First-principles data

Q: What does PBEsol give for a neutral H interstitial in HfTi3VN5 (Cm) (30-atom cell, from the pure elements)?
A: The defect formation energy is 1.93 eV.

Q: What does HSEsol give for the (0001) surface of Fe<sub>4</sub>Co<sub>3</sub> (R-3m) (d<sub>slab</sub> = 11.3 Å)?
A: The computed bandgap is 0.00 eV.

Task: estimate the HSE06 result for a (110)-oriented film of FeSi (iron monosilicide) (thickness t ≈ 14 Å).
Answer: work function φ 4.97 eV

Task: estimate the PET-OMAD-S (machine-learned potential) result for the (100) surface of MgZnTe<sub>2</sub> (Pna2<sub>1</sub>) (d<sub>slab</sub> = 11.4 Å).
Answer: surface energy per unit area 0.28 J m⁻²

Q: What does r2SCAN give for the (100) surface of VRh<sub>2</sub>Pt (Ama2) (d<sub>slab</sub> = 4.3 Å)?
A: The surface energy per unit area is 2.20 J m⁻².

Task: estimate the PBEsol result for Pt2Ni (I4/mmm).
Answer: DOS within ~0.2 eV of E<sub>F</sub> 1.506 states/eV per atom, mean Fermi speed 3.478 10⁵ m/s, spin polarization around the Fermi energy -36.61 % and largest single-site spin moment (m<sub>max</sub>) 0.796 μB

Q: What does PBEsol give for the point defect Ni<sub>Pt</sub> (site 3 of 5) in Pt<sub>7</sub>Cu<sub>5</sub> (C2) (substituted fraction x = 1/21)?
A: The substitutional energy is 0.10 eV.

Task: estimate the r2SCAN result for the neutral point defect P<sub>Hg</sub> in Sr<sub>2</sub>HgPBi (P2<sub>1</sub>/m) (30-atom supercell, referenced to the pure elements).
Answer: defect formation energy 0.74 eV

Task: estimate the PBEsol result for the (10-10) surface of Y<sub>2</sub>Ir<sub>3</sub>Ga (P6<sub>3</sub>/mmc) (d<sub>slab</sub> = 14.2 Å).
Answer: computed bandgap 0.00 eV

Task: estimate the HSEsol result for the (10-10) surface of Co<sub>2</sub>Pd (P-62m) (d<sub>slab</sub> = 15.5 Å) (remark: doubtful: the cells may be in different spin or electronic states, so their differences needn't come from the stated change).
Answer: DOS within ~0.2 eV of E<sub>F</sub> 0.251 states/eV per atom, spin polarization around the Fermi energy -18.00 % and largest single-site spin moment (m<sub>max</sub>) 2.259 μB

Task: estimate the r2SCAN result for the (001) surface of Ti4GaS8 (F-43m) (9.8 Å film).
Answer: DOS within ~0.2 eV of E<sub>F</sub> 0.488 states/eV per atom

Task: estimate the LDA result for the (110) surface of Pb6S5 (C2/m) (5.9 Å film).
Answer: work function φ 3.47 eV

Q: What does HSE06 give for the (100) surface of GeSi<sub>2</sub> (I4<sub>1</sub>/amd) (7.8-Å-thick slab passivated with hydrogen)?
A: The VBM depth below vacuum is 4.98 eV.

Task: estimate the MACE-MPA-0 (machine-learned potential) result for the neutral point defect O<sub>i</sub> in Ca<sub>2</sub>Cu<sub>3</sub>AlGe<sub>4</sub> (P-4m2) (30-atom supercell, referenced to the pure elements).
Answer: defect formation energy -2.87 eV

Q: What does WC give for the point defect Pb<sub>Ag</sub> (next to 4 Ag, 5 Al and 4 Cu) in Ag<sub>3</sub>CuAl<sub>3</sub> (I4mm) (substituted fraction x = 1/15)?
A: The DOS within ~0.4 eV of E<sub>F</sub> is 0.341 states/eV per atom.

Q: What does HSE06 give for the (11-20) surface of LiBaInCl<sub>6</sub> (P312) (d<sub>slab</sub> = 13.1 Å)?
A: The VBM depth below vacuum is 8.14 eV.

Task: estimate the HSE06 result for the (11-20) surface of beta-USi2 (P6/mmm) (4.0 Å film) (remark: doubtful: the cells may be in different spin or electronic states, so their differences needn't come from the stated change).
Answer: DOS within ~0.2 eV of E<sub>F</sub> 0.178 states/eV per atom, spin polarization around the Fermi energy 43.52 % and largest single-site spin moment (m<sub>max</sub>) 1.887 μB

Q: What does HLE16 give for Ag substituting for Cd (site 3 of 3) in Cd3Ga2HfO8 (P1) (1 in 6)?
A: The total spin magnetic moment of the cell is 0.999 μB and the largest single-site spin moment (m<sub>max</sub>) is 0.244 μB.

Q: What does r2SCAN give for the point defect Sn<sub>Ga</sub> (next to 4 N) in Ga<sub>2</sub>AlN<sub>2</sub>P (P3m1) (substituted fraction x = 1/8)?
A: The DOS within ~0.4 eV of E<sub>F</sub> is 0.110 states/eV per atom.

Q: What does HSE06 give for the point defect Cd<sub>Hg</sub> (site 1 of 2) in Hg (mercury) (P6<sub>3</sub>/mmc) (25% Cd doping)?
A: The computed gap between the highest occupied and lowest unoccupied levels is 0.000 eV.

Q: What does PBEsol give for the (010) surface of Y6BSe3S2 (C2/m) (5.9 Å film)?
A: The DOS within ~0.2 eV of E<sub>F</sub> is 0.500 states/eV per atom.

Q: What does HSE06 give for Te substituting for Se (site 1 of 2) in Pb8S5Se3 (P2/m) (1 in 6)?
A: The computed largest gap near E<sub>F</sub> is 0.783 eV and the computed gap between the highest occupied and lowest unoccupied levels is 0.783 eV.

Q: What does r2SCAN+SOC give for the (11-20) surface of WB<sub>2</sub> (tungsten diboride) (R-3m) (d<sub>slab</sub> = 4.5 Å)?
A: The work function φ is 5.03 eV.

Task: estimate the r2SCAN result for Sr<sub>9</sub>Al<sub>8</sub>SnSi<sub>18</sub> (C2/m) (two dopants in close proximity).
Answer: closest separation of the Sn atom pair 3.307 angstrom

Task: estimate the PBEsol result for Ta<sub>2</sub>NbAg<sub>6</sub> (R-3m).
Answer: volume 16.6 A^3/atom

Task: estimate the PBEsol result for the point defect Pb<sub>Sn</sub> in MnZnSnO<sub>4</sub> (Imma) (substituted fraction x = 1/4).
Answer: DOS within ~0.4 eV of E<sub>F</sub> 0.214 states/eV per atom

Q: What does PBEsol give for the (110) surface of MnPd<sub>3</sub>Ga<sub>2</sub> (P4/mmm) (d<sub>slab</sub> = 6.6 Å)?
A: The spin polarization around the Fermi energy is -22.49 % and the largest single-site spin moment (m<sub>max</sub>) is 4.121 μB.

Task: estimate the r2SCAN result for BeHg3Te2S2 (Amm2) (remark: doubtful).
Answer: E<sub>form</sub> -0.23 eV per atom

Task: estimate the PBEsol result for SrLaAgIn (F-43m).
Answer: volume 29.0 A^3/atom

Task: estimate the HISS+SOC result for AgPt<sub>3</sub>AlGa (Pmc2<sub>1</sub>) (remark: doubtful: it includes the strain energy of another functional's geometry).
Answer: ΔH<sub>mix</sub> relative to Ag<sub>4</sub>AlGa (Pmc21) and Pt<sub>4</sub>AlGa (Pmc21) -66.62 meV atom⁻¹

Q: What does PBEsol give for β-PtAl (remark: doubtful)?
A: The optical reflectance for 589 nm light is 47.85 %, the n(589 nm) is 2.186, the imaginary refractive index (589 nm) is 2.572 and the n(193 nm) is 2.206.

Q: What does HSE06 give for Cd substituting for Ag in CaAg2Se2 (P-3m1) (1 in 12) (remark: doubtful: the k-mesh, or the interpolation on it, may be too coarse)?
A: The substitutional energy is 0.89 eV.